{"compound": "Ba3Ti2S6", "space_group": "I4/mmm", "system": "-1% biaxial strain in the (001) plane", "method": "MACE-MPA-0 (machine-learned potential)", "volume [Å³ per atom]": 26}
{"compound": "TiWSSe3", "space_group": "P3m1", "method": "rVV10", "volume [Å³ per atom]": 21}